rev-vdW-DF2 gives the reaction Zr(CH3O)(MeCp)2* → Zr(MeCp)2* + CH3O* on Al-terminated D023-ZrAl3(110) (remark: the barrier may be far too high, as the path may not begin at the reactant's lowest pose) a Zr-O bond length in the transition state (breaking bond) of 3.46 Å, a magnitude of the imaginary vibrational wavenumber at the saddle point, slab kept rigid of 64 cm⁻¹, a transition-state net Bader charge of the adsorbate of -0.96 e and a zero-point vibrational energy correction to the forward reaction barrier of -0.11 eV. r2SCAN meta-GGA gives an O atom (bonded to 3 Ga and 1 Zn at 1.87 to 2.06 Å) in amorphous ternary oxide containing gallium and zinc in a mole ratio of 5 to 1 (pristine structure from quench run 5) (remark: such values missed their lab check; a learned potential made the glass) a C_Q(¹⁷O) of -2.67 MHz and a η_Q of 0.77. HSE06 hybrid DFT predicts that C occupying one Si site near the interface between (1-100)-oriented 4H-SiC and its SiO2 overlayer (2.1 Å past interface 2 into 4H-SiC, position bonded to 4 carbon atoms) (remark: one site in one model) has a total spin magnetisation in charge state 0 of 0.00 μB, a C–C bond length, the shortest bond of the C atom, in charge state 0 of 1.631 Å and an IAO partial charge on C (charge state 0) of 0.09 e. HSE06 hybrid DFT predicts that the carbon–lithium complex (C_O–Li_i) in quartz (SiO2) (P3_221, no. 154) (energetically preferred configuration in each charge state) (remark: the supercell may bias an open shell's anisotropy; not checked against measurements) has a ΔE^f (q = 0, hydrostatic, ΔV/V_0 = -1.5%) of 33 meV, a ΔE^f (q = 0, hydrostatic, ΔV/V_0 = +1.5%) of -27 meV, an E_form(ε_biax = -2%) − E_form(ε_biax = 0), (001) plane, q = 0 of 91 meV, an E_form(ε_biax = +2%) − E_form(ε_biax = 0), (001) plane, q = 0 of -76 meV, a formation energy at -1% strain under [100] uniaxial stress relative to the unstrained crystal, charge state 0, energetically most favourable orientation of -1 meV and a formation energy at +1% strain under [100] uniaxial stress relative to the unstrained crystal, charge state 0, energetically most favourable orientation of -44 meV. HSE06 on r2SCAN geometries gives an O atom (bonded to 3 In and 1 Zn; 2.88 Å from the defect) at an O vacancy (charge +2; the missing O was bonded to 2 In and 2 Zn; nearest metals Zn at 2.4 Å, In at 2.6 Å, Zn at 2.6 Å, In at 2.7 Å and In at 3.3 Å) in a-In–Ga–Zn–O with cation ratio In:Ga:Zn = 5:1:3 (remark: such values missed their lab check; a learned potential made the glass; includes a lasting rearrangement of the glass) a C_Q(¹⁷O) of -2.26 MHz. r2SCAN+rVV10 predicts that the band of the antisymmetric deformation of CH3 bonded to Si and W (mixed with the umbrella of CH3 bonded to N; the higher in wavenumber of 2 such; 2 modes per cell) at the reacting site after the step SiMe3(NMe2) → SiMe3* + NMe2* on bare W(110) (1.1 nm² cell) (remark: the product may have lower forms) has a share of the assigned vibration in the band of 63 %. ωB97M-V/C-PCM//B3LYP-D4 predicts that the aqueous cleavage of the Sn-O bond of Sn(CH3)(OH)2-OSn(OH)2CH3 (a cluster model of a tin-oxo resist) by HO2⁻ (keeping its O-O bond) (3 additional explicit waters, etchant concentration 1 mol/L, via initial coordination of the entering group to the metal) (remark: this method missed its lab check; the change with temperature is unreliable; a lower path may exist; the metal has fewer neighbors than in many solids, so may react far more easily than its film; the metal may hold too few waters; ωB97M-V's barriers on metals are below measured ones; forms with a further bridge, which can be much lower, were left out) has a log10 k (Eyring, per bond, k in s⁻¹, 80 °C, 1 M etchant) of 7.5. HSE06 on r2SCAN geometries gives an H on metal at an O vacancy holding two H (charge 0) in amorphous In-Ga-Zn oxide (In:Ga:Zn = 1:1:4) (remark: such values missed their lab check, which had only other elements; a learned potential made the glass; some sites include a lasting rearrangement of the glass) an average absolute value of C_Q(²H) across 12 sites of 0.062 MHz, a minimum magnitude of the ²H quadrupolar coupling constant C_Q over 12 sites of 0.046 MHz, a highest absolute value of C_Q(²H) across 12 sites of 0.092 MHz and a ²H NQCC (C_Q) magnitude scatter (1σ, N = 12 sites) of 0.013 MHz. r2SCAN meta-GGA predicts that interstitial O near the interface of Al2O3 on Al0.25Ga0.75N(0001) (0.5 Å into the Al0.25Ga0.75N from interface 1, the Ga face, (0001), of Al0.25Ga0.75N against Al2O3, bonded to 1 Al + 3 Ga at charge +2, bonded to 1 Al + 2 Ga at charge -2, Fermi level at the VBM of Al0.25Ga0.75N, against O2 molecules) (remark: one site in one model; includes a wider rearrangement of the stack; the defect moves or rebonds away from this site; not checked against measurements) has a defect formation energy in charge state +2 of -0.59 eV and a defect formation energy in charge state +1 of -0.16 eV. HSE06-D3(BJ)//r2SCAN+rVV10 gives the etch step F2(g) → F (on a further Si) + F (on the site's neighbour Si and the site's own Si), with the surface's Si-Si (the named bond) parted (the first reaction of F2 near the Si-Si back bond of (*Si)2(*SiF)SiF; biaxially strained by -2%) on dimerized Si(100)-(2×1) with one terminal Si-F bond per dimer atom (supercell cross-section 1.14 nm²) (remark: not checked against measurements) a product energy relative to the separated reactants of -5.42 eV. DFT (PBEsol) gives diffusion of the pair of substitutional S and a vacancy on Al sites along the Σ5 (310)[001] symmetric tilt grain boundary in θ-CuAl2 (remark: not checked against measurements; a path might leave an antisite behind) a diffusion barrier along [1-30] of 2.44 eV, a minimum migration barrier over directions, relative to the bulk value of 0.67 eV and a migration barrier in the easiest direction minus the bulk's, plus the segregation energy of -0.87 eV. transition-state theory on r2SCAN+rVV10 with PBEsol's prefactor predicts that an adsorbed Al monomer at a type-B step (triangular microfacet) on Ru(0001) (remark: this method missed its lab check on barriers; the slab's magnetism may be an artefact) has a k_edge per path for hopping along the step foot (T = 25 °C) of 3e+07 s⁻¹, a k_edge per path for hopping along the step foot (T = 100 °C) of 3.1e+08 s⁻¹, a k_edge per path for hopping along the step foot (T = 250 °C) of 4.4e+09 s⁻¹ and a k_edge per path for hopping along the step foot (T = 400 °C) of 1.9e+10 s⁻¹. r2SCAN on HSE06 geometries gives Sr on Hf's site next to interstitial H in HfO2 (Pca21) (charge 0, spin 1/2, about C1 symmetry, nucleus: O with 1 O at 2.06 Å and 4 Hf at 2.18 to 2.32 Å, 2.06 Å from the atom with the most spin) (remark: this charge is never the stable one; the electron may be partly the host's own) a ¹⁷O quadrupole coupling constant of -5.40 MHz and a Voronoi spin population of the atom of 0.357 electrons. PBE0-D3(BJ)//ωB97X-D3(BJ) gives the gas-phase reaction Ru(dmpd)2 + SiH(NH2)3 → RuH(dmpd) + Si(NH2)3(CH(C(CH2)(CH3))2) (second reactant: a molecular model of a hydride on nitride; surface modeled: silicon nitride; dmpd: 2,4-dimethylpentadienyl) (remark: not checked against measurements; the saddle lies below the separated products; another of the model's groups binds in the highest saddle, which may lie too low) a H(TS) − H(separated reactants) at 298 K on the singlet (S = 0) surface of 155.1 kJ mol⁻¹. r2SCAN on HSE06 geometries predicts that the scandium–vacancy complex (Sc_Al–V_N) in 2H-AlN (charge -2, spin 1/2, about C1 symmetry, nucleus: Al with 3 N at 1.93 to 1.96 Å, 2.77 Å from the atom with the most spin) (remark: the isotropic part lacks core polarization) has a ²⁷Al isotropic hyperfine coupling constant of -32.6 MHz and an axial part b of the aluminum-27 hyperfine interaction (A∥ = A_iso + 2b) of 6.26 MHz. ωB97M-V//ωB97X-D3(BJ) gives the gas-phase protolysis Ir(acac)(cod) + HCOOH → Ir(HCOO)(cod) + Hacac (Hacac: acetylacetone (enol), acac: acetylacetonate, cod: 1,5-cyclooctadiene) (remark: this method missed its lab check on transition metals' reaction enthalpies) a reaction enthalpy ΔH_r (298 K) of 49.9 kJ mol⁻¹, a ΔG of reaction at 100 °C and 1 bar of 42.9 kJ mol⁻¹, a ΔG of reaction at 200 °C and 1 bar of 40.6 kJ mol⁻¹, a ΔG of reaction at 300 °C and 1 bar of 38.3 kJ mol⁻¹ and a ΔG of reaction at 400 °C and 1 bar of 36.0 kJ mol⁻¹. PBE0-D3(BJ)//ωB97X-D3(BJ) gives SiH(CH3)2(NH2) + NH3 → SiH(CH3)(NH2)2 + CH4 (gas-phase protonolysis) a reaction enthalpy ΔH_r (298 K) of -61.8 kJ mol⁻¹. r2SCAN meta-GGA predicts that H interstitial in 1:2:4 (Al:Sn:Zn) amorphous Al-Sn-Zn oxide (q = +1, H attached to an O that binds Zn at 1.99 Å, 2.15 Å and 2.16 Å, with the second-nearest O 2.35 Å from H) (remark: a learned potential made the glass; this method's wavenumbers just missed their lab check) has a harmonic O–H bond-stretching wavenumber of 3707 cm⁻¹, a bond length d(O-H) of 0.967 Å and a q_Bader(H) of 0.57 e. r2SCAN meta-GGA predicts that monoclinic (P21/c) HfO2 with Na on 6.25% of the cation sites and compensating vacancies on 4.69% of the O sites (stress-free, one quasi-random Hf30Na2O61 cell) has a mean static dielectric constant at fixed strain of 16.8, a lowest principal low-frequency permittivity at constant strain, electronic plus ionic of 14.6, an intermediate principal component of the static permittivity tensor (clamped) of 17.7 and a highest principal component of the static clamped-strain permittivity of 18.3. r2SCAN+rVV10 on rescaled rev-vdW-DF2 geometries predicts that C54-TiSi2(131), Si/Ti termination, with Cl in a subsurface interstitial site (cell axes ordered a < b < c, 1.4 Cl/nm², most stable subsurface site (2.15–4.3 Å)) (remark: the same calculation in rev-vdW-DF2 missed its lab check on pure metals; a host atom moved far off its site; metastable, as a structure with a displaced host atom lies over 1 eV lower) has an E_abs of Cl (gas ref. HCl − 0.5 H2, exothermic negative) of 4.67 eV and an energy difference ΔE with respect to Cl at the surface adsorption site of 6.75 eV. HISS predicts that oxygen vacancy with incorporated nitrogen near the interface between amorphous Al2O3 and the amorphous InGa3Zn2O8 beneath it (in the amorphous Al2O3, 1.2 Å away from interface 1) (remark: one site in one model; a metastable level in HSE06; the same calculation in HSE06 missed its lab check) has a +2/+1 trap level above the valence band edge of amorphous InGa3Zn2O8 of 2.04 eV. transition-state theory on PBEsol with r2SCAN+rVV10's prefactor predicts that a single Ni atom adsorbed on Ir(100) (remark: the same calculation in r2SCAN+rVV10 missed its lab check on barriers; functionals disagree on its spin; the prefactor is assumed, and may be tenfold off) has an adatom-surface atom exchange rate per path at 25 °C of 1.8e-12 s⁻¹, an adatom-surface atom exchange rate per path at 100 °C of 1.4e-07 s⁻¹, an adatom-surface atom exchange rate per path at 250 °C of 0.052 s⁻¹ and an adatom-surface atom exchange rate per path at 400 °C of 64 s⁻¹. HSE06 at r2SCAN's lattice predicts that the nitrogen–strontium complex (N_O–Sr_La) in rhombohedral perovskite AlLaO3 (charge +2, C1 symmetry, local vibrational mode: the highest of 3 found about its light atoms) (remark: its lab check passed, but had no case like this) has a harmonic vibrational frequency of 965 cm⁻¹. r2SCAN meta-GGA predicts that Be on Si's site next to Ti on Si's site in 4H-SiC (P63mc) (on the hexagonal site of Si and the quasi-cubic site of Si, net spin 1 μB at charge -1 and 0 μB at charge -2) (remark: such values missed their lab check) has a free-to-bound emission linewidth at 0 K (electron capture in charge state -1) of 0.51 eV. HSE06 on r2SCAN geometries gives a Ga atom (bonded to 4 O; 3.49 Å from the defect) at interstitial H (charge -1; as a hydroxyl; nearest metals Ga at 2.4 Å, In at 2.6 Å, Ga at 2.6 Å, Ga at 2.9 Å and In at 3.2 Å) in amorphous In-Ga oxide (In:Ga = 1:5) (remark: such values missed their lab check; a learned potential made the glass; metals trap two of the electrons, and in HSE06 such forms are almost never as stable as charge +1; includes a lasting rearrangement of the glass; the sign means little, as η is near 1) a C_Q(⁷¹Ga) of 12.3 MHz. r2SCAN meta-GGA predicts that Cl on O's site next to a vacancy of Zr in monoclinic ZrO2 (P21/c) (charge -1, on the O site with 3 Zr at 2.05 to 2.16 Å, atom: O with 1 Cl at 1.67 Å and 2 Zr at 2.17 to 2.36 Å, 1.7 Å from the defect) has a net Bader charge on O in the ground state of -0.92 e and a change in O Bader charge relative to the perfect crystal of 0.38 e. DD-r2SCAN predicts that the gallium–vacancy complex (Ga_In–V_In) in bixbyite In2O3 (Ia-3, no. 206) (In sites with 6 O ligands, mean bond length 2.18 Å, and 6 O ligands, mean bond length 2.19 Å, net spin moment 1 μB when the charge is -2 and 0 μB when it is -3, metastable geometry at charge -2) (remark: one charge is never the lowest (negative U)) has a triple acceptor level (-2/-3) above E_v of 2.29 eV and a triple acceptor level (-2/-3) below E_c of 1.23 eV. DFT (PBEsol) gives the band of the Ru-O stretch of O bonded to Ru (one mode per cell) at the reacting site after the step RuO4 → RuO3* + O* on bare Cu(111) (0.9 nm² cell) (remark: the product may have lower forms) an avg. bond length (stretching bonds) of 1.665 Å. HSE06 hybrid DFT gives the lanthanum–lanthanum complex (La_Hf–La_Zr) in ZrHfO4 (Pc, no. 7) (polar orthorhombic phase, Hf and Zr in alternate (001) planes, charge -1, spin 1/2, about C1 symmetry, nucleus: O with 2 Hf at 2.14 to 2.21 Å, 1 O at 2.26 Å and 1 Zr at 2.26 Å, with the most spin) (remark: this charge is never the stable one; the defect's images may have set the spin's place) a ¹⁷O principal hyperfine coupling constant (smallest in magnitude) of 27.2 MHz, an intermediate-magnitude principal value of the ¹⁷O hyperfine tensor of 28.6 MHz, a ¹⁷O A-tensor eigenvalue of largest magnitude of -237 MHz and a core-polarization contribution to the ¹⁷O isotropic hyperfine coupling constant of 76.0 MHz. r2SCAN+rVV10//rev-vdW-DF2 predicts that the reaction Rh(MeCp)(chd)(g) + 3 N2H4(g) → Rh(s) + C6H6(g) + 6 HCN(g) + 15/2 H2(g) (chd: 1,3-cyclohexadiene) (remark: this method missed its lab check, putting depositions too far uphill) has a ZPE-uncorrected reaction energy (electronic energies only) of 7.96 eV, a ΔG at 200 °C with each gas at 1 bar of -1.10 eV, a ΔG at 300 °C with each gas at 1 bar of -2.57 eV and a ΔG at 400 °C with each gas at 1 bar of -4.05 eV. HSE06 + transition-state theory with a kT/h prefactor predicts that a missing O atom near the interface of La-doped HfO2/SiO2 on an Si(001) substrate (1.0 Å into the amorphous HfO2 from interface 2, the first interface of SiO2 with HfO2, total charge 0, reaction: the O vacancy + H2 → 2 H on its cations) (remark: one path at one site in one model; not checked against measurements) has a log10 k_f (k_f in s⁻¹, ZPE-corrected) at 125 °C of 7.7, a log10 k_f (k_f in s⁻¹, ZPE-corrected) at 400 °C of 10.1, a base-10 logarithm of the reverse rate constant (s⁻¹) including zero-point energy at 125 °C of 0.5 and a base-10 logarithm of the reverse rate constant (s⁻¹) including zero-point energy at 400 °C of 5.8. r2SCAN meta-GGA predicts that an O atom (neighbours Ga at 1.84 Å (which has 4 O), Ga at 1.93 Å (5 O), Zn at 2.12 Å (3 O), Zn at 2.23 Å (4 O); 2.57 Å from the defect) at interstitial H (charge -1; as H on metal; nearest metals Zn at 1.7 Å, Zn at 1.7 Å, Zn at 2.8 Å, Zn at 3.1 Å and Ga at 3.2 Å) in amorphous ternary oxide containing gallium and zinc in a mole ratio of 1 to 1 (remark: such values missed their lab check; a learned potential made the glass; usually not the lowest form at this charge) has a C_Q(¹⁷O) of 3.85 MHz and a η_Q of 0.79.